Calculated properties

Compound	Symmetry	System	Functional	Surface energy per unit area [J/m2]
Sn$_2$Au$_2$Sr	#11	(010) slab, film 6.9 angstroms in thickness	r2SCAN	0.72